Simulation summary

HfO9Sr3Ti2 (space group P4/mmm), -2.4% uniaxial strain along [001] / PBEsol / energy relative to the unstrained cell 8.191 meV/atom / uniaxial stress, positive in tension -8.810 GPa